compound	symmetry	method	result
In2IrLa2Pd3	#156	r2SCAN	average volume of lanthanum atoms by Bader partitioning 21.7 Å3; average volume of iridium atoms by Bader partitioning 25.1 Å3; average volume of palladium atoms by Bader partitioning 21.9 Å3; average volume of indium atoms by Bader partitioning 20.6 Å3
Ga2MgPdSc4	#166	r2SCAN	average volume of scandium atoms by Bader partitioning 12.6 Å3; average volume of magnesium atoms by Bader partitioning 8.9 Å3; average volume of palladium atoms by Bader partitioning 27.9 Å3; average volume of gallium atoms by Bader partitioning 33.7 Å3
BiLa4SiTe2	#10	r2SCAN+rVV10	average volume of lanthanum atoms by Bader partitioning 24.6 Å3; average volume of silicon atoms by Bader partitioning 38.9 Å3; average volume of bismuth atoms by Bader partitioning 44.5 Å3; average volume of tellurium atoms by Bader partitioning 44.0 Å3
Cd2GeAs4	Pnma	r2SCAN	average volume of cadmium atoms by Bader partitioning 22.4 Å3; average volume of germanium atoms by Bader partitioning 19.3 Å3; average volume of arsenic atoms by Bader partitioning 27.3 Å3
Ba2Cu3AuSb4	P-4m2	r2SCAN	average volume of barium atoms by Bader partitioning 26.1 Å3; average volume of copper atoms by Bader partitioning 16.8 Å3; average volume of gold atoms by Bader partitioning 24.9 Å3; average volume of antimony atoms by Bader partitioning 29.1 Å3
Pd8SbTe2	#12	r2SCAN	average volume of palladium atoms by Bader partitioning 16.4 Å3; average volume of antimony atoms by Bader partitioning 17.4 Å3; average volume of tellurium atoms by Bader partitioning 20.4 Å3
Ga3LaSc2	#123	r2SCAN	average volume of lanthanum atoms by Bader partitioning 23.7 Å3; average volume of scandium atoms by Bader partitioning 12.4 Å3; average volume of gallium atoms by Bader partitioning 26.0 Å3
CdK4Np3O12	#229	r2SCAN+U	average volume of potassium atoms by Bader partitioning 18.2 Å3; average volume of cadmium atoms by Bader partitioning 14.7 Å3; average volume of neptunium atoms by Bader partitioning 13.8 Å3; average volume of oxygen atoms by Bader partitioning 14.9 Å3